DFT results

## Sn2 Zr1 in Fddd, r2SCAN-relaxed structure, a < b < c
r²SCAN with spin–orbit coupling + Boltzmann transport with a constant relaxation time results
remark: the same calculation in r2SCAN missed its lab check on Hall coefficients for a constant mean free path; the mean Hall coefficient's sign depends on the scattering that is assumed
initial slope dρ_H/dB of the ordinary Hall resistivity for B ∥ a at 295 K (negative if electron-like): -1.23 ×10⁻¹⁰ m³/C
295 K ordinary Hall coeff. (low field, B along b, − for electrons, + for holes): -1.65 ×10⁻¹⁰ m³/C
ordinary weak-field Hall coefficient at 295 K with the field along the c axis (negative for electron-like carriers): -2.17 ×10⁻¹⁰ m³/C
ordinary ⟨RH⟩ (295 K, B → 0, orientation average): -1.68 ×10⁻¹⁰ m³/C

## Ag1 Ca1 in Cmcm, relaxed using the r2SCAN functional, a the shortest axis and b the longest
r²SCAN + Boltzmann transport with a constant mean free path results
remark: this method missed its lab check; a component's sign depends on the scattering that is assumed
initial slope dρ_H/dB of the ordinary Hall resistivity for B ∥ a at 295 K (negative if electron-like): 0.172 ×10⁻¹⁰ m³/C
295 K ordinary Hall coeff. (low field, B along b, − for electrons, + for holes): -0.330 ×10⁻¹⁰ m³/C
ordinary weak-field Hall coefficient at 295 K with the field along the c axis (negative for electron-like carriers): -1.53 ×10⁻¹⁰ m³/C
ordinary ⟨RH⟩ (295 K, B → 0, orientation average): -0.564 ×10⁻¹⁰ m³/C

## Zr5Sn3Se in P63/mcm, r2SCAN structure
HSE06 + Boltzmann transport with a constant relaxation time results
remark: the same calculation in r2SCAN missed its lab check on Hall coefficients for a constant mean free path; the mean Hall coefficient's sign depends on the scattering that is assumed; so anisotropic that a polycrystal's value can lie far from the mean
initial slope dρ_H/dB of the ordinary Hall resistivity for B ∥ a at 295 K (negative if electron-like): 12.5 ×10⁻¹⁰ m³/C
ordinary weak-field Hall coefficient at 295 K with the field along the c axis (negative for electron-like carriers): -5.52 ×10⁻¹⁰ m³/C
ordinary ⟨RH⟩ (295 K, B → 0, orientation average): 6.51 ×10⁻¹⁰ m³/C

## Al8 Cu4 Lu1 in I4/mmm, r2SCAN-optimized geometry
HSE06 + Boltzmann transport with a constant relaxation time results
remark: the same calculation in r2SCAN missed its lab check on Hall coefficients for a constant mean free path; a component's sign depends on the scattering that is assumed
initial slope dρ_H/dB of the ordinary Hall resistivity for B ∥ a at 295 K (negative if electron-like): 5.84 ×10⁻¹⁰ m³/C
ordinary weak-field Hall coefficient at 295 K with the field along the c axis (negative for electron-like carriers): 1.80 ×10⁻¹⁰ m³/C
ordinary ⟨RH⟩ (295 K, B → 0, orientation average): 4.49 ×10⁻¹⁰ m³/C

## Pd3Bi2Se2 in C2/m, r2SCAN structure, axes c < b < a
r²SCAN with spin–orbit coupling + Boltzmann transport with a constant relaxation time results
remark: the same calculation in r2SCAN missed its lab check on Hall coefficients for a constant mean free path; the mean Hall coefficient's sign depends on the scattering that is assumed
ordinary ⟨RH⟩ (295 K, B → 0, orientation average): 0.551 ×10⁻¹⁰ m³/C

## Br1 C1 Y1 in C2/m, structure optimized with r2SCAN, axes chosen so that c > a > b
PBEsol + Boltzmann transport with a constant relaxation time results
remark: the same calculation in r2SCAN missed its lab check on Hall coefficients for a constant mean free path; without dispersion, so weakly bound layers or chains may lie too far apart; so anisotropic that a polycrystal's value can lie far from the mean; numerically unsure, as it hardly conducts in one direction
ordinary ⟨RH⟩ (295 K, B → 0, orientation average): 2.02 ×10⁻¹⁰ m³/C

## LaNiGa in P21/c, r2SCAN structure, axes a < b < c
HSE06 + Boltzmann transport with a constant mean free path results
remark: the same calculation in r2SCAN missed its lab check
ordinary ⟨RH⟩ (295 K, B → 0, orientation average): 0.047 ×10⁻¹⁰ m³/C

## NiAs-type PtBi in P63/mmc
PBEsol + Boltzmann transport with electron-phonon scattering results
remark: the same calculation in r2SCAN missed its lab check on Hall coefficients for a constant mean free path
initial slope dρ_H/dB of the ordinary Hall resistivity for B ∥ a at 295 K (negative if electron-like): -0.935 ×10⁻¹⁰ m³/C
ordinary weak-field Hall coefficient at 295 K with the field along the c axis (negative for electron-like carriers): -0.812 ×10⁻¹⁰ m³/C
ordinary ⟨RH⟩ (295 K, B → 0, orientation average): -0.894 ×10⁻¹⁰ m³/C
lattice-scattering-limited Hall mobility at 295 K based on averages over directions: 8.3 cm²/Vs